Calculations on Au1 Ba2 Na1 O4 (No. 123) with HSE yield a calculated smallest direct gap of 3.057 eV, a hole mass (harmonic mean over directions) of 1.214 m_e, a shear modulus (Hill average) of 45.50 GPa, a Young's modulus (Hill average) of 115.3 GPa, a Poisson's ratio (Hill average) of 0.267 and a longitudinal speed of sound in a polycrystal of 4.543 km/s. Calculations on C4 Ta3 Zr1 (No. 65) with GGA-PBEsol yield an electron-phonon coupling constant λ of 0.619 and an electrons' mean free path at 300 K of 5.593 nm. With GGA-PBEsol, we obtain for δ-AuSn (No. 194) (under uniaxial strain of +0.5% in the [11-20] direction) (remark: doubtful: the k-mesh, or the interpolation on it, may be too coarse) a lowest optical phonon at the zone centre (negative if imaginary) of 53.19 cm⁻¹, an electron-phonon coupling constant λ of 0.486 and an electrons' mean free path at 300 K of 10.56 nm. With r²SCAN+rVV10, we obtain for Ag1 Au3 Ni1 Sn1 (No. 160) a volume of 17.8 Å³/atom. Calculations on Cd1 Mg2 O4 Zn1 (No. 115) (under uniaxial strain of +1% in the [001] direction) with M06-SX yield a calculated band gap of 3.17 eV. With GGA-PBEsol, we obtain for Ba4 Co1 Fe1 O6 (No. 12) a formation energy of -2.14 eV/atom. Calculations on Co2 Cu2 Ni1 Pt1 (No. 123) (ε_biax = +0.5% in the (001) plane) with GGA-PBEsol yield a net magnetic moment of 0.68 μB/atom. With GGA-PBEsol, we obtain for AlBNP (Pmm2) (-1.2% uniaxial strain along [001]) a density of states within about 0.2 eV of the Fermi level of 0.163 states/eV per atom, a mean Fermi velocity of 8.712 10⁵ m/s, a Drude plasma energy (mean over directions) of 5.679 eV and a resistivity times mean free path, ρλ (mean over directions) of 14.61 10⁻¹⁶ Ω m².